Formula	Space group	System	Theory	Result
silver rhodium silicide AgRh₂Si	P4/mmm, No. 123	-	r2SCAN meta-GGA	N(E) within ~0.2 eV of EF 0.446 states/eV per atom; mean carrier speed at the Fermi energy 5.407 10⁵ m/s; free-carrier plasma energy averaged over all directions 5.584 eV; basal-plane Drude plasma energy ħω_p 6.009 eV; Drude plasma energy ħω_p along the c axis 4.618 eV; bulk resistivity × MFP, directional mean 10.93 10⁻¹⁶ Ω m²
TaNb3Ni2	Amm2	-2.4% biaxial strain in the (100) plane, other dimensions held	HISS	N(E) within ~0.2 eV of EF 0.559 states/eV per atom; strain energy 25.18 meV atom⁻¹; average in-plane stress (tensile positive) -11.90 GPa
HfTiTa4	F-43m	on the lattice of HfZrTa4	DFT (PBEsol)	N(E) within ~0.2 eV of EF 2.360 states/eV per atom; free-carrier plasma energy averaged over all directions 4.081 eV; bulk resistivity × MFP, directional mean 7.104 10⁻¹⁶ Ω m²
FeMo2Mn	F-43m	-	r2SCAN meta-GGA	N(E) within ~0.2 eV of EF 0.907 states/eV per atom; mean carrier speed at the Fermi energy 3.278 10⁵ m/s; spin polarisation near the Fermi level 35.17 %; largest atomic spin magnetic moment 2.683 μ_B
Zr3AuN	Pm-3m	-	r2SCAN+SOC	N(E) within ~0.2 eV of EF 0.611 states/eV per atom
W4Pd	Fmmm	-	vdW-DF3-opt2	N(E) within ~0.2 eV of EF 0.574 states/eV per atom
Hf-Ag-Ni-Al compound HfAgNiAl	P6₃mc, No. 186	-	r2SCAN meta-GGA	N(E) within ~0.2 eV of EF 0.556 states/eV per atom
Y2Ru2Zn	Immm	-	vdW-DF-cx	N(E) within ~0.2 eV of EF 0.880 states/eV per atom